Simulation summary

Task: estimate the r2SCAN meta-GGA result for PbO2 (I4/m).
Answer: heat of formation -0.92 eV atom⁻¹
When PbO2 (P42/mnm) is measured, the formation enthalpy is -66.3 kcal/mol, or -0.958 eV/atom (298 K).

Q: What does r2SCAN meta-GGA give for orthorhombic N3OY8 (C222)?
A: The heat of formation is -1.48 eV atom⁻¹.

Task: estimate the r2SCAN meta-GGA result for FePt4Pd (P4/mmm) (remark: doubtful: it includes the strain energy of another functional's geometry).
Answer: heat of formation -0.15 eV atom⁻¹

Q: What does revTPSS give for Ti3Te2Se2 (Pm) (remark: doubtful: it includes the strain energy of another functional's geometry)?
A: The heat of formation is -1.06 eV atom⁻¹.